DFT results

MgYPt2, (110) film, about 7 Å thick, with Al for the outermost Mg | optB86b-vdW | calculated band gap 0.00 eV
AgCuAl₆ [Fm3̄m], neutral O interstitial (Oᵢ), 32-atom cell | PBEsol | density of states N(E) averaged over approximately EF ± 0.4 eV 0.353 states/eV per atom
Fe₂Si [P3̄m1], Sn dopant on a Fe site (SnFe) (next to 2 Fe and 6 Si), 1 in 24 | r2SCAN | largest local magnetic moment (spin contribution) 2.778 Bohr magnetons
V₃Ru₄Ni [I4/mmm], (100) slab, 6.3 Å film | r2SCAN | surface energy 2.77 J/m2
rhombohedral InSe | rVV10 | lattice parameter along the a axis 4.130 Å | unit-cell parameter c 24.99 Å; vs measured: a = 4.002, c = 24.961 Å (γ, single crystal)
Y₆P₃TeSe₂ [P1̄], Br dopant on a Se site (BrSe), 1 in 6 | r²SCAN+SOC | density of states N(E) averaged over approximately EF ± 0.4 eV 0.336 states/eV per atom
NbSe₂ [P6₃/mmc], Br dopant on a Se site (BrSe) (site 2 of 2), 1 in 32 | rVV10 (remark: doubtful: the cells may differ in a second way, such as a distortion that only some of them made, so their differences needn't come from the stated change) | ΔE_sub -0.73 eV
AlB2-type VB2 [P6/mmm], Li substituting for V, 1 in 8 | PBEsol+DMFT | maximum long-time d-shell magnetic moment in the paramagnetic phase 0.124 Bohr magnetons | highest instantaneous on-site magnetic moment of the d electrons 1.762 Bohr magnetons
VMn2Ga [Fm-3m], (110) surface, 6.1 Å film | PBEsol (remark: doubtful) | electron work function 4.90 eV
Ti₂C [I4₁/amd], Ge dopant on a C site (GeC), 1 in 8 | MGGAC | density of states N(E) averaged over approximately EF ± 0.4 eV 0.562 states/eV per atom
AgCu2O4 [C2/c], Cd substituting for Cu, 1 in 8 | PBEsol | density of states N(E) averaged over approximately EF ± 0.4 eV 0.406 states/eV per atom
AuAsTe₄ [C2/m], neutral native Au interstitial (Auᵢ), 36-atom cell | r2SCAN | greatest distance moved by any host atom 0.639 Å
YCu₄ [Fmmm], Sc dopant on an Y site (ScY), 1 in 6 | r2SCAN | density of states N(E) averaged over approximately EF ± 0.4 eV 0.441 states/eV per atom
Hf₃ZrPd₂ [P4mm], (110) slab, 9.3 Å film | HSE06 (remark: doubtful: it includes the strain energy of another functional's geometry) | surface energy 1.89 J/m2
CoAl₃ [P4₂/mnm], neutral Co vacancy (VCo), 32-atom cell, Al-rich | r2SCAN | E_f 0.46 eV
Mg₂Cd₂STe₃ [Cm] | PET-OMAD-S+D3(BJ) (machine-learned potential) | bulk modulus 45 GPa